First-principles data

Ba3NSe [Cmcm] was studied in r2SCAN, where its atomic volume equals 34.9 A^3/atom. Within r2SCAN, the (001) surface plane of Ta3Re4Al [I4/mmm] is found to have a surface formation energy of 3.32 J/m². Within r2SCAN+rVV10, Sr2BiRhO5 [Pnma] is found to have a theoretical density of 7.00 g cm⁻³, an energy above the convex hull of competing phases of 77 meV per atom and an atomisation energy per atom of 4.96 eV/atom. Within r2SCAN, CaPr2Y2Pt2Bi [I-42m] is found to have a theoretical density of 8.23 g cm⁻³ and a density of states at the Fermi energy of 0.882 per eV per atom.